When Hf(NEt2)4 adsorbed on 4H-SiC(0001), with one OH on each top Si atom (non-dissociative adsorption, θ = 0.56 nm⁻²) is calculated with r2SCAN+rVV10 (remark: an idealized termination), the shortest nonbonded H···H distance between adsorbate and surface is 1.98 Å and the largest Δd(Hf-N) on adsorption is -0.012 Å.
We ran r2SCAN+rVV10 on HfCp2Me2 adsorbed on TiN(111), with a full layer of NH in the places of the next N (non-dissociative adsorption, θ = 1.08 nm⁻²) (remark: an idealized termination) and found that its shortest nonbonded H···H distance between adsorbate and surface is 2.03 Å and its largest Δd(Hf-C) on adsorption is 0.034 Å.
When Ta(NMe2)5 adsorbed on Si(100)-(2×1), with one NH2 and one H on each dimer, and every NH2 on the same side of the row (non-dissociative adsorption, θ = 0.85 nm⁻²) is calculated with r2SCAN+rVV10, the shortest nonbonded H···H distance between adsorbate and surface is 2.15 Å.
When Ta(NMe2)5 adsorbed on AlN(0001), with NH2 on three in four of the top Al atoms and NH3 on the rest (non-dissociative adsorption, θ = 1.00 nm⁻²) is calculated with r2SCAN+rVV10 (remark: the slab has an unscreened polarization field), the shortest nonbonded H···H distance between adsorbate and surface is 2.19 Å, the largest Δd(Ta-N) on adsorption is 0.019 Å and the largest Δd(C-N) on adsorption is 0.011 Å.
When NEt3 adsorbed on diamond(100)-(2×1), with one H on each dimer atom (coverage 0.99 per nm², intact) is calculated with r2SCAN+rVV10, the shortest nonbonded H···H distance between adsorbate and surface is 2.27 Å, the largest Δd(C-H) on adsorption is -0.014 Å and the largest change in C–C bond distance upon adsorption is 0.011 Å.
We ran r2SCAN+rVV10 on SiMe4 adsorbed on amorphous SiO2 with 4.1 Si-CH3 per nm² (non-dissociative adsorption, θ = 0.69 nm⁻²) (remark: one small patch, and a learned potential made the glass) and found that its shortest nonbonded H···H distance between adsorbate and surface is 2.16 Å.
We ran r2SCAN+rVV10 on the H adatom on β-Si3N4(0001) bearing 6.0 OH and 6.0 NH groups per nm² (surface concentration 0.67E14 cm-2) (remark: the surface is metastable, as it has a lower form) and found that its shortest nonbonded H···H distance between adsorbate and surface is 2.30 Å.
We ran r2SCAN+rVV10 on HCl on 1 ML H-capped Ge(110) (one H atop each top Ge) (non-dissociative adsorption, θ = 0.74 nm⁻²) and found that its shortest nonbonded H···H distance between adsorbate and surface is 1.82 Å and its largest Δd(Cl-H) on adsorption is 0.012 Å.
When SiH4 adsorbed on chlorinated α-Al2O3(0001), with 5.1 terminal Cl and 5.1 bridging OH per nm² (non-dissociative adsorption, θ = 0.73 nm⁻²) is calculated with r2SCAN+rVV10, the shortest nonbonded H···H distance between adsorbate and surface is 1.80 Å and the largest Δd(Si-H) on adsorption is 0.018 Å.